Simulation summary

Calculations on Pr2O2Se(0001) on a CuInSe2(101) substrate with r2SCAN+rVV10 with HSE06 band edges (remark: 4f levels left out) yield a valence band lineup (film measured from the substrate) of -0.0420 eV and a conduction band lineup (film measured from the substrate) of 2.22 eV. With r2SCAN+rVV10 with HSE06 band edges, we obtain for AlSb(100) on a SrS2(001) substrate a valence band lineup (film measured from the substrate) of -0.0103 eV and a conduction band lineup (film measured from the substrate) of -0.832 eV. Calculations on As2O5(101) on a BaAl2Te4(100) substrate with r2SCAN+rVV10 with HSE06 band edges yield a valence band lineup (film measured from the substrate) of -1.89 eV and a conduction band lineup (film measured from the substrate) of -0.116 eV. Calculations on SnSb2Te4(0001) on an Ag2BaS2(0001) substrate with r2SCAN+rVV10 with HSE06 band edges yield a valence band lineup (film measured from the substrate) of 0.337 eV and a conduction band lineup (film measured from the substrate) of -1.43 eV. Calculations on Pnna BiTaO4(010) on Fm-3m ZrO2(110) with r2SCAN+rVV10 with HSE06 band edges yield a valence band lineup (film measured from the substrate) of 0.207 eV and a conduction band lineup (film measured from the substrate) of -0.575 eV. Calculations on I41/a SrAu2O4(110) on I-42d CuInS2(110) with r2SCAN+rVV10 with HSE06 band edges yield a valence band lineup (film measured from the substrate) of -0.751 eV and a conduction band lineup (film measured from the substrate) of 1.19 eV. With r2SCAN+rVV10 with HSE06 band edges, we obtain for P-3m1 CaO2H2(0001) on Fd-3m Ge(111) a valence band lineup (film measured from the substrate) of -1.53 eV and a conduction band lineup (film measured from the substrate) of 3.95 eV. With r2SCAN+rVV10 with HSE06 band edges, we obtain for BaTe(100) on an AgSbF6(100) substrate a valence band lineup (film measured from the substrate) of 3.43 eV and a conduction band lineup (film measured from the substrate) of 2.13 eV.